First-principles data

r2SCAN run on In₆CdZn₂Y₃ in C2/m, uniaxial strain ε = -1% along [010] finished: near-Fermi-level density of states (DOS, window half-width ≈ 0.4 eV) = 0.331 states/eV per atom, energy difference ΔE with respect to the unstrained lattice = 0.760 meV/atom, uniaxial stress σ (positive in tension) = -1.155 GPa
HISS run on GaAgCl₃Br in P1, uniaxial strain ε = -2% along [100] finished: lowest optical phonon frequency at Γ (imaginary shown as negative) = 24.13 1/cm
r2SCAN run on GaAlN2 in Pmmn, at 8 GPa (remark: without LO-TO splitting) finished: top zone-centre optical mode = 732 1/cm
WC run on HfYB₄ in P6/mmm, (2+2) SL finished: near-Fermi-level density of states (DOS, window half-width ≈ 0.4 eV) = 0.231 states/eV per atom